First-principles data

Within r2SCAN meta-GGA, an interstitial O atom (O_i) in divanadium nitride (V2N) [P-31m, #162] (other low-energy O position, neighbour shell 6 V/1 N, with host N displaced from ideal sites, 1.89 Å from the nearest ideal V site) is found to have a vibrational energy ħω of O in the fixed host (lowest of three modes) of 61 meV, a vibrational energy ħω of O in the fixed host (middle of three modes) of 61 meV and a vibrational energy ħω of O in the fixed host (highest of three modes) of 66 meV.